DFT results

r2SCAN run on CeTa3S6 (R32) finished: theoretical band gap = 0.47 eV
HSE06 run on rhombohedral K3Cu3P2 (R-3m) finished: theoretical band gap = 2.09 eV